Computed values

At the an optimally tuned hybrid (PBE-based) level, AlSiCN in P3m1 shows a calculated band gap indirectness (E_dir − Eg) from the optimally tuned hybrid of 0.95 eV, a tuned fraction of short-range exact exchange of 25.9 % and a spread of the Wannier function used for tuning of 1.86 Å².

According to an optimally tuned hybrid (PBE-based), MgTiF6 in R-3 has a calculated band gap indirectness (E_dir − Eg) from the optimally tuned hybrid of 0.03 eV, a tuned fraction of short-range exact exchange of 42.6 % and a spread of the Wannier function used for tuning of 0.58 Å².

At the an optimally tuned hybrid (PBE-based, with a spin-orbit correction) level, chalcopyrite BeSnAs2 shows a calculated band gap indirectness (E_dir − Eg) from the optimally tuned hybrid of 0.22 eV.

At the an optimally tuned hybrid (PBE-based, with a spin-orbit correction) level, SrBi2O6 in P-31m shows a calculated band gap indirectness (E_dir − Eg) from the optimally tuned hybrid of 0.15 eV.

According to an optimally tuned hybrid (PBE-based), cubic Mg2Si has a calculated band gap indirectness (E_dir − Eg) from the optimally tuned hybrid of 1.86 eV, a tuned fraction of short-range exact exchange of 15.8 % and a spread of the Wannier function used for tuning of 4.77 Å².

According to an optimally tuned hybrid (PBE-based, with a spin-orbit correction), SrP in P-62m has a calculated band gap indirectness (E_dir − Eg) from the optimally tuned hybrid of 0.76 eV.

At the an optimally tuned hybrid (PBE-based, with a spin-orbit correction) level, MgGeN2 in I-42d shows a calculated band gap indirectness (E_dir − Eg) from the optimally tuned hybrid of 0.00 eV.

At the an optimally tuned hybrid (PBE-based, with a spin-orbit correction) level, InGeTe3 in R-3 shows a calculated band gap indirectness (E_dir − Eg) from the optimally tuned hybrid of 0.09 eV.

At the an optimally tuned hybrid (PBE-based, with a spin-orbit correction) level, Ca2Ta2O7 in Fd-3m shows a calculated band gap indirectness (E_dir − Eg) from the optimally tuned hybrid of 0.00 eV.

According to an optimally tuned hybrid (PBE-based, with a spin-orbit correction), spinel ZnGa2O4 has a calculated band gap indirectness (E_dir − Eg) from the optimally tuned hybrid of 0.19 eV.

At the an optimally tuned hybrid (PBE-based, with a spin-orbit correction) level, AgCdAlTe3 in C222 shows a calculated band gap indirectness (E_dir − Eg) from the optimally tuned hybrid of 0.00 eV.

According to an optimally tuned hybrid (PBE-based, with a spin-orbit correction), CdZnSeS in R3m has a calculated band gap indirectness (E_dir − Eg) from the optimally tuned hybrid of 0.00 eV.

According to an optimally tuned hybrid (PBE-based, with a spin-orbit correction), Sn(OH)Cl in P-1 has a calculated band gap indirectness (E_dir − Eg) from the optimally tuned hybrid of 0.08 eV.

According to an optimally tuned hybrid (PBE-based), HoScO3 in Pnma (remark: 4f levels left out) has a calculated band gap indirectness (E_dir − Eg) from the optimally tuned hybrid of 0.02 eV, a tuned fraction of short-range exact exchange of 27.1 % and a spread of the Wannier function used for tuning of 1.20 Å².

According to an optimally tuned hybrid (PBE-based, with a spin-orbit correction), CaZn2P2 in P-3m1 has a calculated band gap indirectness (E_dir − Eg) from the optimally tuned hybrid of 0.39 eV.

At the an optimally tuned hybrid (PBE-based, with a spin-orbit correction) level, cuprite (Cu2O) shows a calculated band gap indirectness (E_dir − Eg) from the optimally tuned hybrid of 0.00 eV.